compound & space group & case & method & remark & result & measured \\
\hline
rhombohedral NiLa2MnO6 & R-3 & - & DFT-HSE06 & - & maximum site-projected spin moment 2.820 μB & NiLa2MnO6 (double perovskite): ordered moment 3 μB (ceramic, for Mn, neutron diffraction) \\
PtAg$_3$ & Pm-3m & - & DFT-PBEsol & - & mean Fermi velocity ⟨v$_F$⟩ 8.202 10⁵ m/s; arithmetic mean of the Voigt and Reuss shear moduli 43.48 GPa; Hill-averaged Young's modulus 119.2 GPa; C11 184.7 GPa; C12 137.8 GPa; C44 65.64 GPa & - \\
TiNb & Pmmn & - & DFT-r2SCAN & - & average volume per atom 17.6 Å³ per atom & - \\
BaSrCdLaTe4 & P2/m & - & DFT-r2SCAN & - & Debye characteristic temperature from elastic data 176.8 K & - \\
Sc$_5$Ag$_4$Sn & P4/mmm & - & DFT-r2SCAN & - & average volume per atom 20.5 Å³ per atom & - \\
Co3CuAl4 & P3m1 & - & r2SCAN+rVV10 & - & bulk modulus K 129 GPa & - \\
Sc$_3$Au$_2$Zn$_2$In$_2$ & Cm & in the unit cell of Sc$_3$Au$_2$Al$_2$Zn$_2$ & DFT-r2SCAN & - & Debye characteristic temperature from elastic data 324.2 K & - \\
Sb$_2$Si$_3$S$_9$ & P6$_3$/m & -2% equibiaxial strain in (0001) & HSE06+D3(BJ) & - & calculated E$_g$ 2.84 eV & - \\
Ti6Ge2Pt & P-62m & - & AM05 & - & N(E) within ~0.2 eV of E$_F$ 0.979 states/eV per atom & - \\
SrMn7O12 & Im-3 & - & DFT-PBEsol & - & magnetic moment per atom 1.34 μB per atom & - \\
Ni$_2$CoCuIn$_8$ & P422 & in the unit cell of Ni$_2$AgCuIn$_8$ & optPBE-vdW & - & N(E) within ~0.4 eV of E$_F$ 0.657 states/eV per atom & - \\
Ti4CoNiAl5 & Pm & -2% biaxial strain in the (010) plane & EAM (force field) & doubtful: it relaxed to a cell whose proportions differ from the given one's by over 8% & average volume per atom 16.1 Å³ per atom & - \\
Co5Cu2 & Immm & - & DFT-PBEsol & - & ΔE$_f$ 0.11 eV/atom & - \\
La$_2$Mo$_2$C$_3$ & C2/m & - & LAK & doubtful: the average over energy may be far from the value at the Fermi level itself, and can even change the other way & N(E) within ~0.2 eV of E$_F$ 0.373 states/eV per atom & - \\
WPt5 & P4/mmm & - & DFT-PBEsol & - & lowest optical phonon frequency at Γ (imaginary shown as negative) 48.68 cm⁻¹ & - \\
Ba$_2$Sb$_2$O$_7$ & C2/m & in the unit cell of Ba$_2$As$_2$O$_7$ & DFT-r2SCAN & - & hole conductivity effective mass (directional harmonic mean) 1.521 m₀ & - \\